When Sc/H co-doped Hf0.5Zr0.5O2 (antipolar o-phase, Pbca, 6.25% Sc on cation sites, 3.12% H on anion sites) (zero pressure, one Hf15Zr15Sc2O62H2 SQS) is calculated with r2SCAN+rVV10, the mean atomic charge of Sc from Bader analysis is 2.11 e, the mean atomic charge of Hf from Bader analysis is 2.73 e, the mean atomic charge of Zr from Bader analysis is 2.68 e, the mean atomic charge of O from Bader analysis is -1.35 e and the mean atomic charge of H from Bader analysis is -0.65 e.